Simulation summary

* AgCu4Al2 (space group I4/mmm), (100) surface, 6.0 Å film: r²SCAN+D3(BJ)-ATM (remark: doubtful: the cells may differ in a second way, such as a distortion that only some of them made, so their differences needn't come from the stated change) D(E) averaged from about 0.2 eV below to about 0.2 eV above EF 0.292 states/eV per atom
* rhombohedral Ba4N2HBr (space group R-3m): r2SCAN meta-GGA unit cell dimension a 4.076 Å, lattice constant c 44.45 Å, ρ 5.127 g cm⁻³, mean NN distance 2.895 Å, minimum atomic pair distance r_min 2.776 Å
* orthorhombic ordered Ta0.25Nb0.75N (space group Amm2), neutral vacancy on the N sublattice (V(N)) (next to 4 Nb and 2 Ta), 24-atom cell, μi = μi(pure element): r2SCAN meta-GGA formation energy 4.9 eV
* monoclinic W2TaS4Se2 (space group Cm), two-dimensional structure, thickness of 2 layers: r2SCAN meta-GGA calculated band gap 0.0 eV
* cubic ordered Nb3Al0.5Ga0.5 (space group Pm-3), neutral vacancy on the Nb sublattice (V(Nb)), 32-atom cell, μi = μi(pure element): PET-MAD-S 1.6 (machine-learned potential) formation energy 2.3 eV
* tetragonal ZnAg2AsS4 (space group I-4), neutral vacancy on the Ag sublattice (V(Ag)) (site 1 of 2), 32-atom supercell: DFT-LDA D(E) averaged from about 0.4 eV below to about 0.4 eV above EF 0.306 states/eV per atom
* tetragonal IrBa2O4 (space group I4/mmm), (100)-oriented surface, film thickness 4.0 Å: r2SCAN meta-GGA surface energy σ 0.9 J/m^2
* monoclinic InTlK2O4 (space group P2/m), Zn dopant on an In site (Zn(In)), 1 of 4 replaced: r²SCAN+rVV10 calculated largest gap near EF 1.620 eV, calculated energy gap between occupied and unoccupied states 0.000 eV
* monoclinic Sb2Ge2O7 (space group C2/m): SG4 hole effective mass (harmonic mean over directions) 1.324 m₀
* monoclinic AlIn5As3Sb3 (space group Pm), Pb dopant on an In site (Pb(In)) (site 4 of 5), 1 of 10 replaced: r²SCAN+rVV10 (remark: doubtful) substitutional energy 1.2 eV
* tetragonal Ni2RhRu (space group I-4m2), (100)-oriented surface, film thickness 5.4 Å: BLYP E_vac − EF 4.3 eV
* Zr2TiAu (space group P4/mmm), neutral Ti vacancy, 32-atom cell, from the pure elements: DFT (PBEsol) formation energy 2.4 eV
* Sn2GeTe2Se2 (space group C2/m): AM05 (remark: doubtful: it includes the strain energy of another functional's geometry) mixing enthalpy with respect to C2/m Sn2GeTe4 and C2/m Sn2GeSe4 18.90 meV/atom
* cubic perovskite BaNbO3 (space group Pm-3m), Y substituting for Ba, 1 in 8: r2SCAN meta-GGA (remark: doubtful) D(E) averaged from about 0.4 eV below to about 0.4 eV above EF 0.303 states/eV per atom
* tetragonal SnV3 (space group P4/mmm), In dopant on a Sn site (In(Sn)), 1 of 8 replaced: PET-MAD-S 1.6 (machine-learned potential) substitutional energy 0.4 eV
* monoclinic Zn4CdMgO6 (space group C2/m), (100)-oriented surface, film thickness 13.0 Å: r2SCAN meta-GGA ionisation energy 5.6 eV